Computed values

ScSb3S6 (P21/m) | r²SCAN+rVV10 | DOS effective mass m_d* of the conduction band 1.1 mₑ | N_c at 300 K 3e+19 per cm³ | energy separation to the next conduction band 0.34 eV | hole eff. mass 0.98 mₑ | DOS effective mass m*_DOS (holes) 1.5 mₑ | valence-band effective DOS at 300 K 4.5e+19 per cm³
C14H22N2Sn (Cmcm) | r²SCAN+rVV10 | DOS effective mass m_d* of the conduction band 4.0 mₑ | N_c at 300 K 2e+20 per cm³ | energy separation to the next conduction band 0.00 eV | hole eff. mass 1.3 mₑ | DOS effective mass m*_DOS (holes) 1.8 mₑ | valence-band effective DOS at 300 K 6e+19 per cm³
Rb2TlNbS4 (I-4) | r²SCAN+rVV10 | DOS effective mass m_d* of the conduction band 2.3 mₑ | N_c at 300 K 8.9e+19 per cm³ | energy separation to the next conduction band 0.79 eV | hole eff. mass 2.9 mₑ | DOS effective mass m*_DOS (holes) 3.7 mₑ | valence-band effective DOS at 300 K 1.8e+20 per cm³
La4Cu3MoO12 (P21/m) | r²SCAN | DOS effective mass m_d* of the conduction band 4.9 mₑ | N_c at 300 K 2.8e+20 per cm³ | ΔE to next CB (same spin) 0.16 eV | hole eff. mass 11 mₑ | DOS effective mass m*_DOS (holes) 6.7 mₑ | valence-band effective DOS at 300 K 4.4e+20 per cm³
C10H22CoN4O16P4 (P-1) | r²SCAN+U+rVV10 | DOS effective mass m_d* of the conduction band 15 mₑ | N_c at 300 K 1.4e+21 per cm³ | ΔE to next CB (same spin) 0.24 eV | separation between the spin-up and spin-down conduction band minima 0.24 eV | DOS effective mass m*_DOS (holes) 14 mₑ | valence-band effective DOS at 300 K 1.3e+21 per cm³
CaFeV(P2O7)2 (P1) | r²SCAN+U | DOS effective mass m_d* of the conduction band 15 mₑ | N_c at 300 K 1.5e+21 per cm³ | ΔE to next CB (same spin) 0.01 eV | separation between the spin-up and spin-down conduction band minima 0.81 eV | DOS effective mass m*_DOS (holes) 21 mₑ | valence-band effective DOS at 300 K 2.5e+21 per cm³
RbLiRuO4 (P63) | r²SCAN | DOS effective mass m_d* of the conduction band 15 mₑ | N_c at 300 K 1.4e+21 per cm³ | ΔE to next CB (same spin) 0.03 eV | hole eff. mass 24 mₑ | DOS effective mass m*_DOS (holes) 20 mₑ | valence-band effective DOS at 300 K 2.3e+21 per cm³
Cu2ZrSe2S (C2/m) | r²SCAN | DOS effective mass m_d* of the conduction band 1.2 mₑ | N_c at 300 K 3.1e+19 per cm³ | energy separation to the next conduction band 0.52 eV | hole eff. mass 0.69 mₑ | DOS effective mass m*_DOS (holes) 1.1 mₑ | valence-band effective DOS at 300 K 2.9e+19 per cm³
GdBr2Cl (C2/m) | r²SCAN+rVV10 | DOS effective mass m_d* of the conduction band 42 mₑ | N_c at 300 K 6.9e+21 per cm³ | ΔE to next CB (same spin) 0.03 eV | hole eff. mass 2.1 mₑ | in-plane m_h* 3.3 mₑ | DOS effective mass m*_DOS (holes) 3.0 mₑ
C7H12NO5P (P-1) | r²SCAN+rVV10 | DOS effective mass m_d* of the conduction band 5.1 mₑ | N_c at 300 K 2.9e+20 per cm³ | energy separation to the next conduction band 0.04 eV | hole eff. mass 7.7 mₑ | DOS effective mass m*_DOS (holes) 9.1 mₑ | valence-band effective DOS at 300 K 6.9e+20 per cm³
CaNiIO6 (P312) | r²SCAN | DOS effective mass m_d* of the conduction band 2.8 mₑ | N_c at 300 K 1.2e+20 per cm³ | ΔE to next CB (same spin) 0.08 eV | separation between the spin-up and spin-down conduction band minima 1.00 eV | hole eff. mass 4.5 mₑ | DOS effective mass m*_DOS (holes) 3.7 mₑ
Sr4CoRuO8 (Cmmm) | r²SCAN+U | DOS effective mass m_d* of the conduction band 24 mₑ | N_c at 300 K 3e+21 per cm³ | ΔE to next CB (same spin) 0.00 eV | hole eff. mass 2.5 mₑ | DOS effective mass m*_DOS (holes) 3.0 mₑ | valence-band effective DOS at 300 K 1.3e+20 per cm³
AgNpTiO6 (P-31c) | r²SCAN | DOS effective mass m_d* of the conduction band 16 mₑ | N_c at 300 K 1.7e+21 per cm³ | energy separation to the next conduction band 0.00 eV | hole eff. mass 2.7 mₑ | DOS effective mass m*_DOS (holes) 6.4 mₑ | valence-band effective DOS at 300 K 4.1e+20 per cm³
perovskite sodium antimonate | r²SCAN | DOS effective mass m_d* of the conduction band 0.48 mₑ | N_c at 300 K 8.4e+18 per cm³ | energy separation to the next conduction band 2.56 eV | hole eff. mass 4.0 mₑ | DOS effective mass m*_DOS (holes) 7.0 mₑ | valence-band effective DOS at 300 K 4.6e+20 per cm³
Na5ReO6 (C2/m) | r²SCAN | DOS effective mass m_d* of the conduction band 3.5 mₑ | N_c at 300 K 1.7e+20 per cm³ | energy separation to the next conduction band 0.14 eV | hole eff. mass 16 mₑ | DOS effective mass m*_DOS (holes) 27 mₑ | valence-band effective DOS at 300 K 3.6e+21 per cm³
Mn2NbO3(PO4) (Cm) | r²SCAN+U | DOS effective mass m_d* of the conduction band 9.0 mₑ | N_c at 300 K 6.8e+20 per cm³ | ΔE to next CB (same spin) 0.00 eV | hole eff. mass 4.3 mₑ | DOS effective mass m*_DOS (holes) 5.0 mₑ | valence-band effective DOS at 300 K 2.8e+20 per cm³
TmAlCO (P63mc) | r²SCAN | DOS effective mass m_d* of the conduction band 1.4 mₑ | N_c at 300 K 4.2e+19 per cm³ | energy separation to the next conduction band 0.18 eV | hole eff. mass 0.93 mₑ | DOS effective mass m*_DOS (holes) 1.8 mₑ | valence-band effective DOS at 300 K 6.2e+19 per cm³
C19H18O3 (P-1) | r²SCAN+rVV10 | DOS effective mass m_d* of the conduction band 10 mₑ | N_c at 300 K 8.3e+20 per cm³ | energy separation to the next conduction band 0.00 eV | hole eff. mass 14 mₑ | DOS effective mass m*_DOS (holes) 9.3 mₑ | valence-band effective DOS at 300 K 7.1e+20 per cm³
phosphophyllite (Zn2Fe(PO4)2·4H2O) | r²SCAN+U | DOS effective mass m_d* of the conduction band 0.32 mₑ | N_c at 300 K 4.4e+18 per cm³ | ΔE to next CB (same spin) 0.66 eV | separation between the spin-up and spin-down conduction band minima 0.07 eV | DOS effective mass m*_DOS (holes) 20 mₑ | valence-band effective DOS at 300 K 2.3e+21 per cm³
CuRhS2 (R-3m) | r²SCAN | DOS effective mass m_d* of the conduction band 1.2 mₑ | N_c at 300 K 3.4e+19 per cm³ | energy separation to the next conduction band 1.78 eV | hole eff. mass 1.1 mₑ | DOS effective mass m*_DOS (holes) 5.4 mₑ | valence-band effective DOS at 300 K 3.1e+20 per cm³
Li3Sc2NpSe6 (C2/m) | r²SCAN | DOS effective mass m_d* of the conduction band 1.1 mₑ | N_c at 300 K 3e+19 per cm³ | ΔE to next CB (same spin) 0.01 eV | hole eff. mass 3.4 mₑ | DOS effective mass m*_DOS (holes) 3.0 mₑ | valence-band effective DOS at 300 K 1.3e+20 per cm³
gadolinium titanate (Gd2Ti2O7) (C2/m) | r²SCAN | DOS effective mass m_d* of the conduction band 15 mₑ | N_c at 300 K 1.5e+21 per cm³ | ΔE to next CB (same spin) 0.01 eV | hole eff. mass 2.4 mₑ | DOS effective mass m*_DOS (holes) 3.0 mₑ | valence-band effective DOS at 300 K 1.3e+20 per cm³
BaHg2O2Cl2 (P4/mbm) | r²SCAN | DOS effective mass m_d* of the conduction band 0.41 mₑ | N_c at 300 K 6.5e+18 per cm³ | energy separation to the next conduction band 1.05 eV | hole eff. mass 1.2 mₑ | DOS effective mass m*_DOS (holes) 2.1 mₑ | valence-band effective DOS at 300 K 7.6e+19 per cm³
InGe2TaO8 (I-4m2) | r²SCAN | DOS effective mass m_d* of the conduction band 0.37 mₑ | N_c at 300 K 5.7e+18 per cm³ | energy separation to the next conduction band 0.53 eV | hole eff. mass 3.1 mₑ | DOS effective mass m*_DOS (holes) 12 mₑ | valence-band effective DOS at 300 K 1e+21 per cm³
RaYbF5 (C2/c) | r²SCAN | DOS effective mass m_d* of the conduction band 30 mₑ | N_c at 300 K 4.2e+21 per cm³ | ΔE to next CB (same spin) 0.00 eV | DOS effective mass m*_DOS (holes) 38 mₑ | valence-band effective DOS at 300 K 5.9e+21 per cm³ | VB1–VB2 splitting in the spin channel of the VBM 0.00 eV
Cs2CuAuCl6 (I4/mmm) | r²SCAN+rVV10 | DOS effective mass m_d* of the conduction band 2.2 mₑ | N_c at 300 K 8.3e+19 per cm³ | energy separation to the next conduction band 3.32 eV | hole eff. mass 0.37 mₑ | DOS effective mass m*_DOS (holes) 1.3 mₑ | valence-band effective DOS at 300 K 3.6e+19 per cm³
CaYAgSe2S (Cmcm) | r²SCAN | DOS effective mass m_d* of the conduction band 0.82 mₑ | N_c at 300 K 1.9e+19 per cm³ | energy separation to the next conduction band 0.15 eV | hole eff. mass 0.86 mₑ | DOS effective mass m*_DOS (holes) 0.84 mₑ | valence-band effective DOS at 300 K 1.9e+19 per cm³
LuMoO4Cl (P-1) | r²SCAN | DOS effective mass m_d* of the conduction band 1.9 mₑ | N_c at 300 K 6.8e+19 per cm³ | energy separation to the next conduction band 0.24 eV | hole eff. mass 1.9 mₑ | DOS effective mass m*_DOS (holes) 5.8 mₑ | valence-band effective DOS at 300 K 3.5e+20 per cm³
NaEuHgSb (F-43m) | r²SCAN+rVV10 | DOS effective mass m_d* of the conduction band 0.90 mₑ | N_c at 300 K 2.2e+19 per cm³ | ΔE to next CB (same spin) 0.45 eV | separation between the spin-up and spin-down conduction band minima 0.24 eV | hole eff. mass 0.55 mₑ | DOS effective mass m*_DOS (holes) 3.4 mₑ
CaMnF4 (P4/nbm) | r²SCAN+U | DOS effective mass m_d* of the conduction band 0.55 mₑ | N_c at 300 K 1e+19 per cm³ | ΔE to next CB (same spin) 1.01 eV | hole eff. mass 12 mₑ | DOS effective mass m*_DOS (holes) 15 mₑ | valence-band effective DOS at 300 K 1.5e+21 per cm³
C11H6AgNO4 (P-1) | r²SCAN+rVV10 | DOS effective mass m_d* of the conduction band 9.9 mₑ | N_c at 300 K 7.8e+20 per cm³ | energy separation to the next conduction band 0.00 eV | hole eff. mass 14 mₑ | DOS effective mass m*_DOS (holes) 13 mₑ | valence-band effective DOS at 300 K 1.2e+21 per cm³
GeO2 (Fddd) | r²SCAN | DOS effective mass m_d* of the conduction band 0.41 mₑ | N_c at 300 K 6.6e+18 per cm³ | energy separation to the next conduction band 2.81 eV | hole eff. mass 5.4 mₑ | DOS effective mass m*_DOS (holes) 5.3 mₑ | valence-band effective DOS at 300 K 3.1e+20 per cm³